Calculated properties

Compound  Symmetry  Case  Functional  Remark  Result
In3Se4  R-3m  -  HSEsol  -  density of states within about 0.4 eV of the Fermi energy 0.151 states/eV per atom
TiCu2Al  Fm-3m  Zn atom occupying a Ti lattice site, 1 in every 8 substituted  DFT-LDA  -  density of states within about 0.4 eV of the Fermi energy 0.429 states/eV per atom
FeB-type ZrGe  -  Hf atom occupying a Zr lattice site, 1 in every 16 substituted  r²SCAN  doubtful: the average over energy may be far from the value at the Fermi level itself, and can even change the other way  density of states within about 0.4 eV of the Fermi energy 0.289 states/eV per atom
VIn2AlO6  R3  Co substituting for V, 1 in 4  GGA-PBEsol  -  density of states within about 0.4 eV of the Fermi energy 0.349 states/eV per atom; electron spin polarization in an energy window around E_F 58.36 %; total spin magnetic moment of the cell 7.984 Bohr magnetons; maximum site-projected spin moment 2.493 Bohr magnetons
TaMo3Se6Te2  P1  neutral Mo interstitial, 24-atom cell  r²SCAN  doubtful: the cells may differ in a second way, such as a distortion that only some of them made, so their differences needn't come from the stated change  density of states within about 0.4 eV of the Fermi energy 0.254 states/eV per atom
Ti5TaAl6  Cmmm  V substituting for Ti (next to 8 Al, 1 Ta and 3 Ti), 1 in 15  GGA-PBEsol  -  density of states within about 0.4 eV of the Fermi energy 0.779 states/eV per atom
BaMnRhP2  I-4m2  -  GGA-PBEsol  -  density of states within about 0.4 eV of the Fermi energy 0.580 states/eV per atom
ScSnTe  P4/nmm  -  GGA-PBEsol  -  density of states within about 0.4 eV of the Fermi energy 0.494 states/eV per atom
InAl2C  P63/mmc  Zn atom occupying an In lattice site, 1 in every 8 substituted  HSE  -  density of states within about 0.4 eV of the Fermi energy 0.147 states/eV per atom
WPd7  I4/mmm  Pt atom occupying a Pd lattice site (next to 8 Pd and 4 W), 1 in every 28 substituted  r²SCAN  -  density of states within about 0.4 eV of the Fermi energy 0.774 states/eV per atom
Zr4Ag3Pd5Sn4  P-43m  -  rVV10  -  density of states within about 0.4 eV of the Fermi energy 0.362 states/eV per atom
ScTaRuIr  F-43m  -  r²SCAN  -  density of states within about 0.4 eV of the Fermi energy 0.796 states/eV per atom
Hf5ZrN6  R32  neutral Zr vacancy, 48-atom host supercell  HSE  -  density of states within about 0.4 eV of the Fermi energy 0.199 states/eV per atom
Ca2CoC2N2  C2/c  Ni atom occupying a Co lattice site, 1 in every 4 substituted  DFT-LDA  -  density of states within about 0.4 eV of the Fermi energy 0.278 states/eV per atom
Sr2Rh2GeSi  P4mm  neutral interstitial Si, 24-atom host supercell  optB88-vdW  -  density of states within about 0.4 eV of the Fermi energy 0.444 states/eV per atom
TaPt3S4Se4  P3m1  -  DFT-LDA  -  density of states within about 0.4 eV of the Fermi energy 0.238 states/eV per atom
Pd5Au2Cu  I4/mmm  Pt atom occupying a Pd lattice site (next to 4 Au and 8 Pd), 1 in every 20 substituted  DFT-LDA  -  density of states within about 0.4 eV of the Fermi energy 1.107 states/eV per atom
MnB2  P6/mmm  N substituting for B, 1 in 16  MS1  -  density of states within about 0.4 eV of the Fermi energy 0.255 states/eV per atom; total spin magnetic moment of the cell 0.000 Bohr magnetons; maximum site-projected spin moment 2.713 Bohr magnetons
Ta2V3W  R-3m  -  HISS+SOC  -  density of states within about 0.4 eV of the Fermi energy 0.397 states/eV per atom
Ni3Sn-type Ti3In  -  -  HSE  -  density of states within about 0.4 eV of the Fermi energy 0.676 states/eV per atom
TiNbCSn  P-3m1  neutral antisite Ti on the Nb sublattice, 32-atom host supercell  GGA-PBEsol  -  density of states within about 0.4 eV of the Fermi energy 0.501 states/eV per atom
TaWSe2Te2  P3m1  -  HSE  -  density of states within about 0.4 eV of the Fermi energy 0.331 states/eV per atom
YSnSe2O  P4/nmm  neutral Se vacancy (4-fold site), 30-atom host supercell  HISS  -  density of states within about 0.4 eV of the Fermi energy 0.107 states/eV per atom
DyWB4  Pbam  -  r²SCAN  -  density of states within about 0.4 eV of the Fermi energy 0.314 states/eV per atom; electron spin polarization in an energy window around E_F -56.64 %; maximum site-projected spin moment 4.824 Bohr magnetons
Sr2Cu3Se2O2  I4/mmm  -  HISS  doubtful: a missing or small moment may come from starting with too little spin, or none  density of states within about 0.4 eV of the Fermi energy 0.164 states/eV per atom
Cu3AsSe4  I-42m  P substituting for Cu (site 2 of 2), 1 in 12  DFT-LDA  -  density of states within about 0.4 eV of the Fermi energy 0.397 states/eV per atom
AgCu4Sn  F-43m  Cd atom occupying a Sn lattice site, 1 in every 4 substituted  GGA-PBEsol  -  density of states within about 0.4 eV of the Fermi energy 0.362 states/eV per atom
Cr23C6  Fm-3m  Li atom occupying a Cr lattice site (12-fold site), 1 in every 23 substituted  HSE03  -  density of states within about 0.4 eV of the Fermi energy 0.461 states/eV per atom
MoMnFeAl  F-43m  -  HSE  -  density of states within about 0.4 eV of the Fermi energy 0.280 states/eV per atom
Pt3Ag  I4/mmm  Pb atom occupying an Ag lattice site, with 20% lead  HLE17  -  density of states within about 0.4 eV of the Fermi energy 0.999 states/eV per atom
Ti2AlSn  P4/mmm  neutral interstitial Xe atom, 32-atom host supercell  r²SCAN+rVV10  -  density of states within about 0.4 eV of the Fermi energy 0.685 states/eV per atom
La2RuCo3  P63/mmc  -  r²SCAN  -  density of states within about 0.4 eV of the Fermi energy 1.236 states/eV per atom; shear modulus (VRH average) 26.21 GPa; isotropic Young's modulus in the Voigt–Reuss–Hill (VRH) scheme 73.07 GPa; c11 144.8 GPa; c12 75.25 GPa; c13 111.8 GPa